Computed values

alpha-GaN, Li_Ga, charge 0, spin 1, about Cs symmetry, nucleus: Ga with 4 N at 1.92 to 1.96 Å, 1.96 Å from the atom with the most spin, mean of 3 alike by DD-PBE0 on HSE06 geometries (remark: the isotropic part lacks core polarization) → isotropic hyperfine parameter a(⁶⁹Ga) -45.0 MHz, axial hyperfine coupling constant b of ⁶⁹Ga (with A∥ = a + 2b) 0.74 MHz